DFT results

- Ti4N5 (I4/m): phonons alone in r²SCAN, at 300 K electron mean free path λ at 300 K (r2SCAN, with any SOC correction) 2.9 nm, ρph(300 K) 78.27 μΩ cm
- FeSi-type rhenium monosilicide: the Boltzmann equation for a metal (on r²SCAN's electron-phonon coupling, with PBEsol's spin-orbit correction) electron mean free path λ at 300 K (r2SCAN, with any SOC correction) 1.6 nm, phonon-limited electrical resistivity at 300 K (r2SCAN, including any spin-orbit correction) 97.33 μΩ cm, r2SCAN resistivity of a square wire of width 8 nm at 300 K, including any spin-orbit correction 113.3 μΩ cm, Drude scattering time τ at 300 K 4.58 fs, resistivity anisotropy ρ_max/ρ_min (r2SCAN, with any spin-orbit correction) 1.00, phonon-limited resistivity at 300 K along the most conductive direction (r2SCAN, with any spin-orbit correction) 97.33 μΩ cm
- Hf₃SiC (Cmcm, orthorhombic): the Boltzmann equation for a metal (on r²SCAN's electron-phonon coupling, with PBEsol's spin-orbit correction) electron mean free path λ at 300 K (r2SCAN, with any SOC correction) 5.2 nm, phonon-limited electrical resistivity at 300 K (r2SCAN, including any spin-orbit correction) 29.83 μΩ cm, r2SCAN resistivity of a square wire of width 8 nm at 300 K, including any spin-orbit correction 24.6 μΩ cm, electron Drude lifetime τD at T = 300 K from r2SCAN, with spin–orbit correction if any 10.2 fs, electrical resistivity anisotropy ratio (max/min) 2.68, ρph(300 K) along the most conductive axis 17.44 μΩ cm
- NbHf₂Te₂ (I4/mmm, tetragonal): the Boltzmann equation for a metal (on r²SCAN's electron-phonon coupling, with PBEsol's spin-orbit correction) electron mean free path λ at 300 K (r2SCAN, with any SOC correction) 5.6 nm, phonon-limited electrical resistivity at 300 K (r2SCAN, including any spin-orbit correction) 41.64 μΩ cm, r2SCAN resistivity of a square wire of width 8 nm at 300 K, including any spin-orbit correction 43.9 μΩ cm, electron Drude lifetime τD at T = 300 K from r2SCAN, with spin–orbit correction if any 10.2 fs, electrical resistivity anisotropy ratio (max/min) 6.59, ρph(300 K) along the most conductive axis 29.87 μΩ cm
- Hf2ZnC (Cmcm): the Boltzmann equation for a metal (on r²SCAN's electron-phonon coupling, with PBEsol's spin-orbit correction) electron mean free path λ at 300 K (r2SCAN, with any SOC correction) 6.7 nm, ρph(300 K) 31.47 μΩ cm, r2SCAN resistivity of a square wire of width 8 nm at 300 K, including any spin-orbit correction 34.9 μΩ cm, electron Drude lifetime τD at T = 300 K from r2SCAN, with spin–orbit correction if any 11.5 fs, resistivity anisotropy ρ_max/ρ_min (r2SCAN, with any spin-orbit correction) 2.23, phonon-limited resistivity at 300 K along the most conductive direction (r2SCAN, with any spin-orbit correction) 24.20 μΩ cm
- ScMg2Zn (I4/mmm): phonons alone in r²SCAN, at 300 K electron mean free path λ at 300 K (r2SCAN, with any SOC correction) 13.9 nm, phonon-limited electrical resistivity at 300 K (r2SCAN, including any spin-orbit correction) 15.68 μΩ cm
- 1T-platinum ditelluride: the Boltzmann equation for a metal (on r²SCAN's electron-phonon coupling, with PBEsol's spin-orbit correction) electron mean free path λ at 300 K (r2SCAN, with any SOC correction) 7.2 nm, phonon-limited electrical resistivity at 300 K (r2SCAN, including any spin-orbit correction) 37.81 μΩ cm, r2SCAN resistivity of a square wire of width 8 nm at 300 K, including any spin-orbit correction 64.3 μΩ cm, electron Drude lifetime τD at T = 300 K from r2SCAN, with spin–orbit correction if any 11.2 fs, electrical resistivity anisotropy ratio (max/min) 1.01, ρph(300 K) along the most conductive axis 37.47 μΩ cm
- InZr₂C MAX phase (P6₃/mmc, hexagonal): phonons alone in r²SCAN, at 300 K electron mean free path λ at 300 K (r2SCAN, with any SOC correction) 14.1 nm, ρph(300 K) 15.22 μΩ cm
- rock-salt scandium bismuthide: the Boltzmann equation for a metal (on r²SCAN's electron-phonon coupling, with PBEsol's spin-orbit correction) electron mean free path λ at 300 K (r2SCAN, with any SOC correction) 21.0 nm, phonon-limited electrical resistivity at 300 K (r2SCAN, including any spin-orbit correction) 24.64 μΩ cm, r2SCAN resistivity of a square wire of width 8 nm at 300 K, including any spin-orbit correction 74.6 μΩ cm, electron Drude lifetime τD at T = 300 K from r2SCAN, with spin–orbit correction if any 34.2 fs, resistivity anisotropy ρ_max/ρ_min (r2SCAN, with any spin-orbit correction) 1.00, phonon-limited resistivity at 300 K along the most conductive direction (r2SCAN, with any spin-orbit correction) 24.64 μΩ cm
- Zr₃N₂ (R-3c, rhombohedral): phonons alone in r²SCAN, at 300 K electron mean free path λ at 300 K (r2SCAN, with any SOC correction) 5.1 nm, ρph(300 K) 44.72 μΩ cm
- Hf₃Si₂ (P4/mbm, tetragonal): the Boltzmann equation for a metal (on r²SCAN's electron-phonon coupling, with PBEsol's spin-orbit correction) electron mean free path λ at 300 K (r2SCAN, with any SOC correction) 4.3 nm, ρph(300 K) 38.05 μΩ cm, r2SCAN resistivity of a square wire of width 8 nm at 300 K, including any spin-orbit correction 44.2 μΩ cm, electron Drude lifetime τD at T = 300 K from r2SCAN, with spin–orbit correction if any 10.8 fs, resistivity anisotropy ρ_max/ρ_min (r2SCAN, with any spin-orbit correction) 1.35, phonon-limited resistivity at 300 K along the most conductive direction (r2SCAN, with any spin-orbit correction) 31.44 μΩ cm
- V₂TaC₂ (R-3m, rhombohedral): the Boltzmann equation for a metal (on r²SCAN's electron-phonon coupling, with PBEsol's spin-orbit correction) electron mean free path λ at 300 K (r2SCAN, with any SOC correction) 6.3 nm, phonon-limited electrical resistivity at 300 K (r2SCAN, including any spin-orbit correction) 17.64 μΩ cm, r2SCAN resistivity of a square wire of width 8 nm at 300 K, including any spin-orbit correction 30.7 μΩ cm, electron Drude lifetime τD at T = 300 K from r2SCAN, with spin–orbit correction if any 12.1 fs, resistivity anisotropy ρ_max/ρ_min (r2SCAN, with any spin-orbit correction) 1.12, phonon-limited resistivity at 300 K along the most conductive direction (r2SCAN, with any spin-orbit correction) 16.39 μΩ cm
- Hf₃CaN₄ (P6₃/mmc, hexagonal): the Boltzmann equation for a metal (on r²SCAN's electron-phonon coupling, with PBEsol's spin-orbit correction) electron mean free path λ at 300 K (r2SCAN, with any SOC correction) 5.4 nm, ρph(300 K) 35.60 μΩ cm, r2SCAN resistivity of a square wire of width 8 nm at 300 K, including any spin-orbit correction 51.8 μΩ cm, electron Drude lifetime τD at T = 300 K from r2SCAN, with spin–orbit correction if any 6.4 fs, resistivity anisotropy ρ_max/ρ_min (r2SCAN, with any spin-orbit correction) 1.00, phonon-limited resistivity at 300 K along the most conductive direction (r2SCAN, with any spin-orbit correction) 35.60 μΩ cm
- Mg8Ga (I4/mmm): phonons alone in r²SCAN, at 300 K electron mean free path λ at 300 K (r2SCAN, with any SOC correction) 19.8 nm, phonon-limited electrical resistivity at 300 K (r2SCAN, including any spin-orbit correction) 6.48 μΩ cm
- La4P3Se (Cmmm): phonons alone in r²SCAN, at 300 K electron mean free path λ at 300 K (r2SCAN, with any SOC correction) 13.3 nm, phonon-limited electrical resistivity at 300 K (r2SCAN, including any spin-orbit correction) 22.97 μΩ cm
- Y₅P₄Se (Immm, orthorhombic): phonons alone in r²SCAN, at 300 K electron mean free path λ at 300 K (r2SCAN, with any SOC correction) 19.2 nm, phonon-limited electrical resistivity at 300 K (r2SCAN, including any spin-orbit correction) 17.70 μΩ cm
- Pt₂ScSi (Cmcm, orthorhombic): the Boltzmann equation for a metal (on r²SCAN's electron-phonon coupling, with PBEsol's spin-orbit correction) electron mean free path λ at 300 K (r2SCAN, with any SOC correction) 8.1 nm, phonon-limited electrical resistivity at 300 K (r2SCAN, including any spin-orbit correction) 33.35 μΩ cm, r2SCAN resistivity of a square wire of width 8 nm at 300 K, including any spin-orbit correction 32.5 μΩ cm, Drude scattering time τ at 300 K 11.7 fs, resistivity anisotropy ρ_max/ρ_min (r2SCAN, with any spin-orbit correction) 3.21, phonon-limited resistivity at 300 K along the most conductive direction (r2SCAN, with any spin-orbit correction) 20.42 μΩ cm
- In₄AgBa (Cmcm, orthorhombic): phonons alone in r²SCAN, at 300 K electron mean free path λ at 300 K (r2SCAN, with any SOC correction) 6.2 nm, phonon-limited electrical resistivity at 300 K (r2SCAN, including any spin-orbit correction) 38.71 μΩ cm
- ThY₂ (R-3m, rhombohedral): the Boltzmann equation for a metal (on r²SCAN's electron-phonon coupling, with PBEsol's spin-orbit correction) electron mean free path λ at 300 K (r2SCAN, with any SOC correction) 3.6 nm, phonon-limited electrical resistivity at 300 K (r2SCAN, including any spin-orbit correction) 42.39 μΩ cm, r2SCAN resistivity of a square wire of width 8 nm at 300 K, including any spin-orbit correction 52.9 μΩ cm, electron Drude lifetime τD at T = 300 K from r2SCAN, with spin–orbit correction if any 7.9 fs, electrical resistivity anisotropy ratio (max/min) 1.40, ρph(300 K) along the most conductive axis 38.36 μΩ cm
- Hf3NiN (Cmcm): the Boltzmann equation for a metal (on r²SCAN's electron-phonon coupling, with PBEsol's spin-orbit correction) electron mean free path λ at 300 K (r2SCAN, with any SOC correction) 5.9 nm, phonon-limited electrical resistivity at 300 K (r2SCAN, including any spin-orbit correction) 34.75 μΩ cm, r2SCAN resistivity of a square wire of width 8 nm at 300 K, including any spin-orbit correction 38.0 μΩ cm, electron Drude lifetime τD at T = 300 K from r2SCAN, with spin–orbit correction if any 13.8 fs, resistivity anisotropy ρ_max/ρ_min (r2SCAN, with any spin-orbit correction) 1.65, phonon-limited resistivity at 300 K along the most conductive direction (r2SCAN, with any spin-orbit correction) 25.88 μΩ cm
- Sn₄Au₄Ba₃ (Immm, orthorhombic): the Boltzmann equation for a metal (on r²SCAN's electron-phonon coupling, with PBEsol's spin-orbit correction) electron mean free path λ at 300 K (r2SCAN, with any SOC correction) 3.4 nm, phonon-limited electrical resistivity at 300 K (r2SCAN, including any spin-orbit correction) 83.93 μΩ cm, r2SCAN resistivity of a square wire of width 8 nm at 300 K, including any spin-orbit correction 65.9 μΩ cm, electron Drude lifetime τD at T = 300 K from r2SCAN, with spin–orbit correction if any 5.7 fs, electrical resistivity anisotropy ratio (max/min) 5.25, ρph(300 K) along the most conductive axis 51.36 μΩ cm
- ZnPdSc (Cmcm, orthorhombic): phonons alone in r²SCAN, at 300 K electron mean free path λ at 300 K (r2SCAN, with any SOC correction) 7.9 nm, phonon-limited electrical resistivity at 300 K (r2SCAN, including any spin-orbit correction) 17.46 μΩ cm
- Cd₂CuCa (Cmcm, orthorhombic): phonons alone in r²SCAN, at 300 K electron mean free path λ at 300 K (r2SCAN, with any SOC correction) 12.0 nm, phonon-limited electrical resistivity at 300 K (r2SCAN, including any spin-orbit correction) 14.33 μΩ cm
- Hf₃Sc₅N₈ (R-3m, rhombohedral): the Boltzmann equation for a metal (on r²SCAN's electron-phonon coupling, with PBEsol's spin-orbit correction) electron mean free path λ at 300 K (r2SCAN, with any SOC correction) 12.8 nm, ρph(300 K) 10.23 μΩ cm, r2SCAN resistivity of a square wire of width 8 nm at 300 K, including any spin-orbit correction 26.9 μΩ cm, electron Drude lifetime τD at T = 300 K from r2SCAN, with spin–orbit correction if any 13.1 fs, resistivity anisotropy ρ_max/ρ_min (r2SCAN, with any spin-orbit correction) 1.01, phonon-limited resistivity at 300 K along the most conductive direction (r2SCAN, with any spin-orbit correction) 10.21 μΩ cm
- Zr4CN (I41md): phonons alone in r²SCAN, at 300 K electron mean free path λ at 300 K (r2SCAN, with any SOC correction) 4.2 nm, phonon-limited electrical resistivity at 300 K (r2SCAN, including any spin-orbit correction) 42.61 μΩ cm
- ZrB (R-3m): phonons alone in r²SCAN, at 300 K electron mean free path λ at 300 K (r2SCAN, with any SOC correction) 11.0 nm, phonon-limited electrical resistivity at 300 K (r2SCAN, including any spin-orbit correction) 17.27 μΩ cm
- TiV2C (Cmcm): phonons alone in r²SCAN, at 300 K electron mean free path λ at 300 K (r2SCAN, with any SOC correction) 3.3 nm, ρph(300 K) 47.23 μΩ cm
- RbAgCd2 (R3m): phonons alone in r²SCAN, at 300 K electron mean free path λ at 300 K (r2SCAN, with any SOC correction) 10.1 nm, phonon-limited electrical resistivity at 300 K (r2SCAN, including any spin-orbit correction) 17.99 μΩ cm
- Rh₃Ca₂P (R-3m, rhombohedral): phonons alone in r²SCAN, at 300 K electron mean free path λ at 300 K (r2SCAN, with any SOC correction) 5.0 nm, phonon-limited electrical resistivity at 300 K (r2SCAN, including any spin-orbit correction) 36.50 μΩ cm
- Ti₄CN (P2₁/c, monoclinic): phonons alone in r²SCAN, at 300 K electron mean free path λ at 300 K (r2SCAN, with any SOC correction) 5.0 nm, phonon-limited electrical resistivity at 300 K (r2SCAN, including any spin-orbit correction) 29.59 μΩ cm
- Zr₂HfC₂ (C2/c, monoclinic): the Boltzmann equation for a metal (on r²SCAN's electron-phonon coupling, with PBEsol's spin-orbit correction) electron mean free path λ at 300 K (r2SCAN, with any SOC correction) 5.8 nm, phonon-limited electrical resistivity at 300 K (r2SCAN, including any spin-orbit correction) 31.45 μΩ cm, r2SCAN resistivity of a square wire of width 8 nm at 300 K, including any spin-orbit correction 38.9 μΩ cm, electron Drude lifetime τD at T = 300 K from r2SCAN, with spin–orbit correction if any 11.6 fs, resistivity anisotropy ρ_max/ρ_min (r2SCAN, with any spin-orbit correction) 1.90, phonon-limited resistivity at 300 K along the most conductive direction (r2SCAN, with any spin-orbit correction) 26.21 μΩ cm
- Zr6NiBi2 (P-62m): the Boltzmann equation for a metal (on r²SCAN's electron-phonon coupling, with PBEsol's spin-orbit correction) electron mean free path λ at 300 K (r2SCAN, with any SOC correction) 3.4 nm, phonon-limited electrical resistivity at 300 K (r2SCAN, including any spin-orbit correction) 61.25 μΩ cm, r2SCAN resistivity of a square wire of width 8 nm at 300 K, including any spin-orbit correction 30.8 μΩ cm, electron Drude lifetime τD at T = 300 K from r2SCAN, with spin–orbit correction if any 8.7 fs, electrical resistivity anisotropy ratio (max/min) 6.59, ρph(300 K) along the most conductive axis 26.61 μΩ cm